Calculated properties

Q: What does DFT (r2SCAN) give for Nb₂RuIrO₈ in Imm2 ((001)-plane biaxial strain: +1.5%, cell clamped out of plane)?
A: The mean nearest-neighbour distance is 1.988 Å, the shortest Nb nearest-neighbour distance is 1.924 Å and the maximum first-shell bond length around niobium is 2.095 Å.

Task: estimate the DFT (r2SCAN) result for Mn₂C in I4/mcm.
Answer: volume per atom 9.5 A^3/atom